## Ba7BiCu4Ir4O24 (space group P1)
HSE06 results
enthalpy of formation: -1.50 eV atom⁻¹

## BaVO$_{2}$(AsO$_{4}$) (space group P2$_{1}$/c, no. 14)
r2SCAN results
enthalpy of formation: -2.39 eV atom⁻¹

## La$_{2}$Zn$_{4}$ThO$_{4}$S$_{5}$ (space group P$\bar{4}$m2, no. 115)
r2SCAN results
enthalpy of formation: -2.34 eV atom⁻¹

## HfPd$_{2}$ (space group I4/mmm, no. 139)
r2SCAN results
enthalpy of formation: -0.82 eV atom⁻¹

## LiCu7Mo3O16(ClO4) (space group Pm)
r²SCANh results
enthalpy of formation: -1.20 eV atom⁻¹

## TiMnCo (space group Cmcm, no. 63)
r2SCAN results
enthalpy of formation: -0.26 eV atom⁻¹

## MoAl4 (space group Im-3m)
r2SCAN results
enthalpy of formation: -0.05 eV atom⁻¹

## YRhO$_{3}$ (space group Cmcm, no. 63)
r2SCAN results
enthalpy of formation: -2.41 eV atom⁻¹

## Si2PNCl2 (space group P3)
r2SCAN results
enthalpy of formation: -0.88 eV atom⁻¹

## HfTe$_{2}$ (space group P$\bar{3}$c1, no. 165)
r²SCAN+D4 results
enthalpy of formation: -0.97 eV atom⁻¹

## Cu$_{4}$WO$_{5}$ (space group I$\bar{4}$, no. 82)
r²SCAN+U+rVV10 results
enthalpy of formation: -1.08 eV atom⁻¹

## ScWO4 (space group Cmmm)
r²SCAN+U results
enthalpy of formation: -2.92 eV atom⁻¹

## Zr$_{9}$Pb$_{2}$C$_{8}$ (space group P$\bar{3}$m1, no. 164)
r2SCAN results
enthalpy of formation: -0.88 eV atom⁻¹

## Ba$_{2}$CaH$_{6}$ (space group P$\bar{6}$m2, no. 187)
r²SCAN+rVV10 results
enthalpy of formation: -0.61 eV atom⁻¹

## Ni$_{2}$GeO$_{4}$ (space group Imma, no. 74)
r²SCAN+U results
enthalpy of formation: -1.57 eV atom⁻¹

## Ca$_{3}$CdO$_{4}$ (space group Pm$\bar{3}$m, no. 221)
r2SCAN results
enthalpy of formation: -2.75 eV atom⁻¹

## Be$_{9}$C$_{3}$N$_{2}$ (space group Pnnm, no. 58)
r2SCAN results
enthalpy of formation: -0.58 eV atom⁻¹

## Ba6Mg2MnHfMo2O18 (space group I4/mmm)
r²SCAN+U results
enthalpy of formation: -2.94 eV atom⁻¹

## CaCdSi2P4 (space group Pc)
HSE06 results
enthalpy of formation: -0.45 eV atom⁻¹

## Heusler Co$_{2}$HfAl
r2SCAN results
enthalpy of formation: -0.57 eV atom⁻¹

## Mn$_{5}$Co$_{2}$N (space group Cmmm, no. 65)
r2SCAN results
enthalpy of formation: -0.28 eV atom⁻¹

## NbRh (space group Pmma)
r2SCAN results
enthalpy of formation: -0.45 eV atom⁻¹

## YWB4 (space group Pbam)
r²SCAN+rVV10 results
enthalpy of formation: -0.65 eV atom⁻¹

## NaTl$_{2}$SbTe$_{3}$ (space group P2$_{1}$3, no. 198)
r²SCAN+rVV10 results
enthalpy of formation: -0.44 eV atom⁻¹